First-principles data

DLPNO-CCSD(T)/CBS//B3LYP-D4 plus ωB97M-V/SMD solvation with no outer waters gives the aqueous equilibrium [WO3(OH)]⁻ + H3PO4 + H2O ⇌ [WO2(HPO4)(OH)(H2O)2]⁻ (ligand, in any protonation state: phosphate) (remark: not checked against measurements, and ωB97M-V/SMD's mean absolute error on binding constants is 8.1 log units) a base-10 logarithm of the equilibrium constant at 25 °C of 2.9.
DD-PBE0 on HSE06 geometries gives interstitial O next to interstitial O in monoclinic ZrO2 [P21/c] (charge +1, spin 1/2, about C1 symmetry, nucleus: O with 1 O at 1.45 Å and 3 Zr at 2.14 to 2.37 Å, part of the defect, 3.83 Å from the atom with the most spin) an isotropic part of the ¹⁷O hyperfine tensor of 0.58 MHz, an anisotropic ¹⁷O hyperfine coupling constant b (A∥ = a + 2b) of -0.16 MHz, a ¹⁷O quadrupolar coupling constant C_Q of -17.3 MHz and a spin density integrated over the atom's Voronoi cell of -0.001 electrons.
HISS gives substitutional platinum paired with substitutional tin (Pt_Si–Sn_Si) in diamond cubic Si (spin state with total moment 0 μB for defect charge 0 and 1 μB for defect charge -1) (remark: the spin is unsure; such values missed their lab check) an E_rel (q = 0, from the q = -1 geometry) of 0.13 eV, a Huang–Rhys factor for lattice relaxation after the charge-state change -1 → 0, evaluated in charge state 0 of 7.2, an effective phonon energy at charge 0, 0/-1 configuration coordinate of 19 meV, an E_rel (q = -1, from the q = 0 geometry) of 0.12 eV, a Huang–Rhys factor for lattice relaxation after the charge-state change 0 → -1, evaluated in charge state -1 of 7.0 and an effective phonon energy at charge -1, 0/-1 configuration coordinate of 18 meV.
optB88-vdW//rev-vdW-DF2 predicts that the reaction cyclo[C(C(C)(CH2))CHCHC(CO)CHCH]* → cyclo[C(CC)CHCHC(CO)CHCH]* + CH2* on Ru(10-11) (remark: the same calculation in rev-vdW-DF2 missed its lab check) has an energy barrier for the surface reaction from the adsorbed initial state of 1.06 eV.
unimolecular rate theory on r2SCAN-D4//PBE0-D3(BJ) gives gaseous WOCl4 (at 10 Pa with 100 Pa N₂ as the bath gas) (remark: the same calculation in ωB97M-V missed its lab check on main-group rates) a log10 of an upper bound on the summed rates of all one-step unimolecular decomposition channels in s⁻¹ at 100 °C of -24.6, a log10 of an upper bound on the summed rates of all one-step unimolecular decomposition channels in s⁻¹ at 200 °C of -15.8, a log10 of an upper bound on the summed rates of all one-step unimolecular decomposition channels in s⁻¹ at 300 °C of -10.2, a log10 of an upper bound on the summed rates of all one-step unimolecular decomposition channels in s⁻¹ at 400 °C of -6.5 and a lower bound on the temperature at which the total one-step unimolecular decomposition rate reaches 0.01 s⁻¹ of 600 °C.
r2SCAN+rVV10 predicts that the reaction Si-C + H2O → Si-OH + H-C of one molecule with one Si-C bond in organosilicate glass (SiCOH) with 25% of the bridging O atoms replaced by CH₂ (Si₃₂C₁₆O₄₈H₃₂ supercell) (after reaction at a single typical site (originally: bond length 1.86 Å, attacked Si with 3 O and 1 C neighbors, departing C with 2 H and 2 Si at 106°, 109° and 117° to the bond)) (remark: the glass is a bond-switching model) has a q_Bader(attacked Si) of 3.26 e, a partial charge (Bader) on the leaving C of -0.68 e, a Bader charge of the oxygen from the molecule of -1.45 e and an atoms-in-molecules (AIM) net charge of the transferred hydrogen of 0.06 e.
DD-PBE0 gives N_O in low-density a-InGaZnO₄ (5.53 g/cm³) (O site with Ga–O = 1.90 Å, Zn–O = 2.02, 2.12 Å and In–O = 2.11 Å before defect formation) (remark: a learned potential made the glass; not checked against measurements, and a related check on crystals missed; one site in one model) a ΔE_rxn of O vacancy filling (½N₂ reference, charge 0 → -1, E_F = E_C, negative when favored) of -0.20 eV and a ΔE_rxn of O vacancy filling (½N₂ reference, charge +2 → -1, E_F = E_C, negative when favored) of -0.93 eV.
r2SCAN+rVV10 gives Ca and Si co-doped wurtzite Al₀.₇₅Sc₀.₂₅N (2.08% and 2.08% of cation sites, respectively) (zero stress, one Al₃₄Sc₁₂SiCaN₄₈ special quasirandom structure (SQS)) a mean BEC of Si perpendicular to c of 3.22 e, a mean Z*_∥(Si), parallel to c of 3.35 e, a mean BEC of N perpendicular to c of -2.71 e and a mean Z*_∥(N), parallel to c of -2.86 e.
r2SCAN with semicore states gives a Zn atom (bonded to 4 O at 1.96 to 2.09 Å) in a-InZnO (In:Zn = 1:5) (no defects, quench #2) (remark: such values missed their lab check; a learned potential made the glass) a ⁶⁷Zn quadrupole coupling C_Q (eQV_zz/h) of 20.8 MHz.
r2SCAN+rVV10 predicts that the reaction O-H* + Ru(EtCp)2 → O-Ru(EtCp)* + EtCpH (Ru(EtCp)2 = bis(ethylcyclopentadienyl)ruthenium) at a full inhibitor layer of trimethoxy(phenyl)silane (bound by SiPh(OMe)3 + H* → SiC8H11O2* + CH4O; 2.1 per nm²) on amorphous SiO₂ with 4.1×10¹⁴ OH/cm² (A = 1.45 nm² per cell) (remark: one patch of a glass that a learned potential made; the slab has a lower form) has a Bader charge on the reacting O atom in the transition state of -1.44 e, a Bader charge on the reacting H atom in the transition state of 0.46 e, a Bader charge on the reacting Ru atom in the transition state of 0.79 e and a Bader charge on the reacting C atom in the transition state of -0.19 e.
r2SCAN + a Boltzmann size-effect model gives L12 Ir₃Sc [Pm-3m] (single-crystalline, (001) top surface, I ∥ [100], specularity parameter p = 0 at all surfaces) (remark: not checked against measurements; its bulk resistivity comes from a calculation that missed its lab check) a thin-film resistivity at 295 K and 5 nm thickness of 29.1 μΩ-cm, a thin-film resistivity at 295 K and 10 nm thickness of 25.1 μΩ-cm and a thin-film resistivity at 295 K and 20 nm thickness of 23.1 μΩ-cm.
DFT-r2SCAN gives a free-standing 1 nm diameter [010] nanowire of NiSi [Pnma] (22 atoms per repeat, as Ni11Si11, in a competing spin state with moments of up to 0.1 μB that sum to 0.44 μB) (remark: not checked against measurements; another spin state competes) a Sharvin conductance per unit area for current along the wire axis at room temperature of 0.536 ×10¹⁵ S/m².